- niobium trialuminide (NbAl3) (space group I4/mmm), chlorine trapped by the niobium vacancy, Cl adjacent to 8 Al: DFT-r2SCAN (remark: not checked against measurements) binding energy of interstitial chlorine to the vacancy excluding ZPE (positive for attraction) 4.74 eV, ZPE-corrected binding energy of interstitial chlorine to the vacancy (positive for attraction) 4.76 eV
- Nb4N3 (space group I4/mmm), chlorine trapped by the nitrogen vacancy, symmetry-distinct N site of lowest energy, 6 Cl–Nb and 8 Cl–N contacts: RPBE on rescaled r2SCAN geometries (remark: not checked against measurements; includes the vacancy's move to another kind of site) binding energy of interstitial chlorine to the vacancy excluding ZPE (positive for attraction) 0.83 eV, Eb(Cl–vacancy) for interstitial Cl (positive = bound, incl. r²SCAN ZPE) 0.82 eV